Computed values

MnFeGe in Pmmn, at 2 GPa | DFT-PBEsol | magnetic moment per atom 1.6 μB per atom
Fe₄CoAl₂ in R3̄m | MACE-MPA-0 (machine-learned potential) | lowest optical phonon frequency at Γ (imaginary shown as negative) 149.3 1/cm
Nb₂Ir₂In in P4/mbm | MACE-MPA-0 (machine-learned potential) | ΔEf -0.4 eV/atom
Ba₂Ag₄InPb₃ in P4̄m2 | DFT-PBEsol | volume 27 Å³ per atom
Sc₃CoAg₂ in P4/mmm | MS0 | magnetic moment per atom 0.1 μB per atom
FeSbO₄ in I4₁md, -2.4% biaxial strain in the (001) plane | PET-OMat-S (machine-learned potential) | volume 11 Å³ per atom
Zr₃Pt₄P₄ in I4̄2m | DFT-PBEsol | direction-averaged hole mass mh (harmonic mean) 0.286 m_e | Hill shear modulus 39.43 GPa | Hill Young's modulus EH 107.6 GPa | elastic tensor component C11 169.2 GPa | elastic tensor component C12 117.6 GPa
Sr₂Ag₂CoO₂Se₂ in I4/mmm | hybrid DFT (HSE06) | volume 18 Å³ per atom